First-principles data

With DFT-PBE, we obtain for Sn5Ag6Se8 (space group #156) a calculated density of 6.46 g/cm3, an E_hull (compound itself excluded from the hull) of 42 meV per atom and a cohesive energy Ec of 2.97 eV/atom.

Calculations on NiTl3Cl5 (space group #63) with r2SCAN+U yield a calculated density of 5.86 g/cm3.

With DFT (r2SCAN), we obtain for LaBi (space group P4/mmm) (no spin) a calculated density of 8.92 g/cm3, a cohesive energy Ec of 4.14 eV/atom and a D(EF) of 0.298 per eV per atom.

With DFT (r2SCAN), we obtain for RhLaGe (space group #62) a calculated density of 8.52 g/cm3, an E_hull (compound itself excluded from the hull) of 30 meV per atom, a cohesive energy Ec of 5.37 eV/atom and a D(EF) of 0.31 per eV per atom.

Calculations on CuBiOS (space group #129) with r2SCAN+rVV10 yield a calculated density of 8.42 g/cm3, an E_hull (compound itself excluded from the hull) of -32 meV per atom and a cohesive energy Ec of 3.96 eV/atom.

With DFT (r2SCAN), we obtain for RhTlK2F6 (space group #146) a calculated density of 4.82 g/cm3 and a cohesive energy Ec of 3.85 eV/atom.

Calculations on InNiF6 (space group #149) with r2SCAN+U yield a calculated density of 4.85 g/cm3 and an E_hull (compound itself excluded from the hull) of 37 meV per atom.

With r2SCAN+rVV10, we obtain for CsBiF6 (space group R-3) a calculated density of 5.34 g/cm3, an E_hull (compound itself excluded from the hull) of -123 meV per atom and a cohesive energy Ec of 3.53 eV/atom.